DFT results

Task: estimate the r2SCAN meta-GGA result for a random solid solution of V0.033Be0.967Se (No. 216).
Answer: energy of formation -0.91 eV per atom

Q: What does r2SCAN+rVV10 give for ZrSnF6 (No. 13)?
A: The energy of formation is -3.48 eV per atom.